Simulation summary

Crystal  Space group  System  Theory  Remark  me* [m₀]
Ge3Sn3N8  Pm  -  DFT-PBEsol  -  0.16
HfZrTi2O8  Imm2  biaxial ε∥ = +1.6%, (001) plane  mBJ  -  1.08
Rb3NbO8  I-42m  on the lattice of K3NbO8  DFT-r2SCAN  -  2.39
ordered Si2.5Ge0.5N4  Pm  biaxial ε∥ = -0.8%, (100) plane  GFN1-xTB (tight binding)  -  0.89
Ba2ZrTiO6  Pmm2  -0.75% uniaxial strain along [001]  LAK  -  1.79
SrAl2TiO6  R32  under 5 GPa pressure  PBE+U  -  1.23
Sc2InAlO6  P-6m2  under 16 GPa pressure  DFT (LDA)  -  0.63
ScTeCl  -  2D sheet, uniaxial Δa/a0 = +2%, with a the shortest lattice vector  DFT-r2SCAN  -  0.87
HfSn3S7Se  P3m1  -  PBE+D3(BJ)  -  0.53
SrCaZr2O6  Cmmm  -  r2SCAN+D3(BJ)-ATM  -  0.55
ZnHfSb2  R3m  -  DFT-PBEsol  doubtful: the gap is so narrow that the bands may be inverted  1.04
ZrO2  Pca21  -1% biaxial strain in the (001) plane  DFT-r2SCAN  doubtful  1.26
ZnSnO3  R3c  under biaxial strain of -3.6% in the (0001) plane, other dimensions fixed  PW91  -  0.22
Zr2Br5Cl3  P1  +2.4% biaxial strain in the (010) plane  PBE+D2  doubtful  3.05
Hf2ZrTiS8  P2/m  +2.25% shear strain between [010] and [001]  PBE+D3(BJ)  doubtful  0.58
In2AlGaTe6  P1  -  DFT-PBE  -  0.17
GeTiO2Se  Pmm2  -  DFT-PBEsol  doubtful: the gap is so narrow that the bands may be inverted  0.18
HfWO5  I4mm  under 3 GPa pressure  LAK  -  0.51
Sn2ZrGeS4Se4  C2  -  SCAN  -  0.79
GeC  P6_3/mmc  -  DFT (LDA)  doubtful: the gap is so narrow that the bands may be inverted  0.08
Zn6S3SeTe2  P3m1  -  DFT-PBEsol  -  0.12
LaBiAl2O6  R32  under biaxial strain of +1.5% in the (0001) plane, other dimensions fixed  DFT-PBE  -  0.34
HfZr2TiO8  I-42m  +1.6% strain along [001], no Poisson relaxation  DFT-r2SCAN  -  2.98
ordered ZrS1.5Se0.5  P3m1  -  rev-vdW-DF2  -  0.74